Computed values

Calculations on Co on Al's site in Ga3AlP4 [P-43m] (an ordered alloy) with hybrid DFT (HSE06) yield a nearest-neighbour Co–P distance, charge state 0 of 2.32 Å, a Co off-site displacement, q = 0 of 0.00 Å, a nearest-neighbour Co–P distance, charge state -1 of 2.32 Å and a Co off-site displacement, q = -1 of 0.00 Å.